cubic F4LiNa3 (Pm-3m, no. 221)
functional: LDA
remark: doubtful: it includes the strain energy of another functional's geometry
ΔH_mix relative to LiF (Fm-3m) and NaF (Fm-3m): 53.63 meV/atom